FeEu$_{3}$O (Pm$\bar{3}$m, cubic), -2% biaxial strain in the (110) plane
functional: DFT-PBE
remark: doubtful
electronic DOS in a window of about ±0.2 eV centered on the Fermi energy: 2.232 states/eV per atom
spin polarisation in the vicinity of the Fermi level: 39.43 %